Calculated properties

compound & symmetry & system & method & remark & result \\
\hline
Sc-substituted wurtzite AlN (4.17% cation-site substitution) & - & relaxed lattice parameters and positions (zero stress), one Al$_{46}$Sc$_{2}$N$_{48}$ SQS, no configurational averaging & DFT (r2SCAN) & - & a-axis length 3.125 angstrom; cell parameter c 4.990 angstrom \\
clean Rh(111) & - & C atom (bonded to 3 H and Si; one of 2 alike) of intact adsorbed SiMe2(NMe2)2, surface coverage 1.01 nm⁻² & r2SCAN+rVV10 & - & shortest C–H bond length 1.09 angstrom; longest C-H bond distance 1.10 angstrom; bond length d(C-Si) 1.85 angstrom; height z (z = 0 at the top heavy atom of the adsorbate-free surface) 3.2 angstrom \\
amorphous Si$_{3}$N$_{4}$ with 4.3×10¹⁴ cm⁻² NH$_{2}$ and 4.3×10¹⁴ cm⁻² NH & - & reaction Mo(CO)6 → MoC6O6(NH2)* (in which the surface's Si-N bond parts, with what it took from the surface in brackets) at a full inhibitor layer of butylamine (bound by BuNH2 → C4H11N*; 1.7 per nm²), less one molecule per cell,, 1.16 nm² supercell, gas pressure 10 Pa & transition-state theory on r2SCAN+rVV10 & not checked against measurements; its edge-sharing tetrahedra may be unusually reactive; one patch of a glass that a learned potential made; the slab has a lower form; with estimated vibrations & log₁₀ of the net reaction rate per surface site (s⁻¹) at 150 °C, side reactions ignored -10.7; log₁₀ of the net reaction rate per surface site (s⁻¹) at 250 °C, side reactions ignored -9.0; log₁₀ of the net reaction rate per surface site (s⁻¹) at 350 °C, side reactions ignored -7.9 \\
the gas-phase dissociative electron attachment e⁻ + CFBr3 → CFBr2⁻ + Br & - & - & PBE0-D3(BJ)//ωB97X-D3(BJ) & not checked against measurements & thermochemical threshold at 0 K 0.25 eV \\
Si(CH$_{3}$)$_{3}$(OC(CH$_{3}$)(CHC(CH$_{3}$)(O))) adsorbed on the Mo(110) surface & - & - & optB88-vdW//rev-vdW-DF2 & the same calculation in rev-vdW-DF2 missed its lab check on binding energies & harmonic free energy of adsorption at 10 Pa and 200 °C -1.78 eV; harmonic free energy of adsorption at 10 Pa and 300 °C -1.43 eV; harmonic free energy of adsorption at 10 Pa and 400 °C -1.08 eV \\
amorphous In-Ga-Zn oxide (In:Ga:Zn = 2:1:3) & - & In atom (bonded to 5 O and 1 H; to 6 O without the defect; 1.88 Å from the defect) at an O vacancy holding two H (charge +2; as one H on metal and a hydroxyl; the missing O was bonded to 1 In and 3 Zn; nearest metals Zn at 1.7 Å, Zn at 2.2 Å, Zn at 2.2 Å, In at 2.5 Å and Zn at 3.0 Å) & LAK on r2SCAN geometries & such values missed their lab check, which had only other elements; a learned potential made the glass & ¹¹⁵In quadrupolar coupling constant C_Q -75 MHz \\
gaseous WMe4 & - & name: tetramethyltungsten & PBE0-D3(BJ)//ωB97X-D3(BJ) & the singlet is spin-contaminated, so the true gap is probably about twice this & ΔE(triplet → singlet) excluding zero-point energy 0.40 eV \\
a parallel bilayer of HfSe2 on ZrSe2 in AbC BcA stacking & - & sites lettered from the bottom, anions in capitals, strained to a common lattice & r2SCAN+rVV10 & not checked against measurements & VBM at Γ relative to the vacuum level above -5.904 eV; layer 1 contribution to the VBM (layers counted from the bottom) 73 %; layer 2 contribution to the VBM (layers counted from the bottom) 27 %; CBM at M vs. vacuum (top surface) -5.200 eV; layer-projected weight of the conduction band minimum (CBM) on layer 1 from the bottom 88 %; layer-projected weight of the conduction band minimum (CBM) on layer 2 from the bottom 12 % \\
SiOCN glass (H atomic fraction 11%, model stoichiometry Si$_{40}$O$_{40}$N$_{18}$C$_{10}$H$_{14}$) & - & reaction Si-O + H2 → Si-H + H-O of one molecule with one Si-O bond, at one 1.66 Å bond picked for a low product, with the attacked Si bonded to 2 O, 1 N and 1 C, and the leaving O to 2 Si at an angle of 172° to the bond & r2SCAN on r2SCAN+rVV10 geometries & not checked against measurements; the glass is a bond-switching model & pre-reactive complex energy relative to the separated reactants (free molecule and empty glass) 0.14 eV \\
zincite (ZnO) & - & Zn-site Cu neighboring O-site F, charge +1, spin 1/2, about Cs symmetry, nucleus: O with 1 Cu at 1.90 Å and 3 Zn at 1.99 to 2.00 Å, 1.9 Å from the atom with the most spin & r2SCAN on HSE06 geometries & in a test radical the isotropic part was over 25% off the all-electron value & isotropic part of the ¹⁷O hyperfine tensor -45.5 MHz; ¹⁷O dipolar hyperfine coupling T (A∥ = a$_{iso}$ + 2T) -21.6 MHz \\
wurtzite GaN & P63mc & B on Ga's site next to interstitial N, charge +2, spin 1/2, about Cs symmetry, nucleus: B with 3 N at 1.45 to 1.47 Å, part of the defect, 1.45 Å from the atom with the most spin & hybrid DFT (HSE06) & in a test radical the isotropic part was over 25% off the all-electron value & isotropic hyperfine parameter a for ¹¹B -20.7 MHz; axial part b of the boron-11 hyperfine tensor (where A∥ = a + 2b) 2.45 MHz \\
FeB-type HfSi & - & - & DFT-PBEsol & not checked against measurements & λ 0.140; λ$_{tr}$ (∥ a) 0.140; transport electron-phonon coupling constant λ$_{tr}$ along b 0.143; transport electron-phonon coupling constant λ$_{tr}$ along c 0.137; ω$_{ln}$ (log-averaged phonon frequency) 20.5 meV \\
L12 PdCu$_{3}$ & Pm-3m & - & DFT (r2SCAN) & not checked against measurements & ρ₀λ product (constant mean free path approximation) 8.09 ×10⁻¹⁶ Ω m² \\
trigonal Ni$_{2}$Al$_{3}$ & P-3m1 & Mg at an interstitial site & PBEsol + defect scattering theory & not checked against measurements & direction-averaged residual resistivity per atomic percent in the dilute limit 1.92 μΩ cm per at.% \\
gas-phase ion-pair formation e⁻ + TiCp2 → TiCp⁺ + Cp⁻ + e⁻ & - & - & B2GP-PLYP-D3(BJ)//ωB97X-D3(BJ) & not checked against measurements & thermochemical threshold at 0 K 8.58 eV \\
monoclinic HfZrO$_{4}$ & Pc & H at an interstitial site, polar orthorhombic phase, Hf and Zr in alternate (001) planes, charge 0, spin 1/2, about C1 symmetry, nucleus: Hf with 7 O at 2.04 to 2.31 Å and 1 H at 2.41 Å, 3.37 Å from the atom with the most spin & r2SCAN on HSE06 geometries & this charge is never the stable one & integrated spin magnetization in the atom's Voronoi volume 0.039 electrons \\
In_6/h-BN monolayer & - & unreacted with the surface & r2SCAN+rVV10 & this method missed its lab check & energy of the heaped or upright form less the flat-lying form -0.29 eV \\
gas-phase reaction [Al(iPr)3]2 → 2 Al(iPr)3 & - & - & a collision-limit estimate on ωB97M(2)//PBE0-D3(BJ) & not checked against measurements; at the collision or kT/h limit & common logarithm of an upper bound on the high-pressure-limit rate constant in s⁻¹ at 200 °C 13.0 \\
gaseous CuCl(vtms) & - & name: chloro(vinyltrimethylsilane)copper & B2GP-PLYP-D3(BJ)//ωB97X-D3(BJ) & not checked against measurements; the double hybrid and the other functionals disagree & adiabatic ionization energy (rearranged cation) 9.61 eV \\
amorphous Al$_{2}$O$_{3}$ with 7.2 OH per 100 Å² of surface & - & reaction WCl5 → WCl4* + Cl*, 1.11 nm² supercell, gas pressure 10 Pa & transition-state theory on optB88-vdW//r2SCAN+rVV10 & r2SCAN+rVV10 missed its lab check on sticking probabilities; a higher saddle may lie on the way; an unconfirmed saddle; includes a surface proton's move; one patch of a glass that a learned potential made; other bonds change too; the adsorbed molecule has a nearly broken bond; the slab has a lower form; with estimated vibrations & log10 of the forward rate constant from the adsorbed state (s⁻¹) at 250 °C 8.2 \\
polar orthorhombic (Pca21) ZrO2 with V on 12.5% of the cation sites and compensating vacancies on 3.12% of the cation sites & - & stress-free, one quasi-random Zr27V4O64 cell & DFT (r2SCAN) & not checked against measurements & a-axis length 5.339 angstrom; b-axis lattice constant 5.028 angstrom; cell parameter c 5.095 angstrom \\
AbA/CaC/AbA-stacked 3-layer MoSe$_{2}$ & - & stacking read from the bottom up, capitals denote anions, perpendicular displacement field D/ε0, positive from bottom to top, ions clamped & rev-vdW-DF2 & not checked against measurements & α$_{⊥}$/(ε_0A) (electronic polarizability normalized by area A, slope of potential step vs. field) 17.10 angstrom \\
cubic Al & Fm-3m & brittle cleavage along a (111) sheet of Pt solutes occupying Al lattice sites, Pt areal density 3.63 nm⁻², i.e. 1 per 4 in-plane primitive cells, uncharged cell, interlayer spacing 2.30 Å at the cut & DFT (r2SCAN) & not checked against measurements & ideal work of separation to form two relaxed surfaces 1.874 J/m² \\
wurtzite AlN & P6$_{3}$mc & missing Al atom neighboring a missing N atom, charge +1, spin 1/2, about C1 symmetry, nucleus: Al with 4 N at 1.88 to 1.90 Å, 4.62 Å from the atom with the most spin & hybrid DFT (HSE06) & - & quadrupole coupling constant C$_{Q}$(²⁷Al) 1.81 MHz; electric field gradient asymmetry parameter 0.32; integrated spin magnetization in the atom's Voronoi volume 0.003 electrons; s-orbital spin population in the atom's PAW sphere 0.001 electrons; net p-electron spin within the atom's projector augmented-wave sphere 0.002 electrons; d-orbital spin population in the atom's PAW sphere 0.001 electrons \\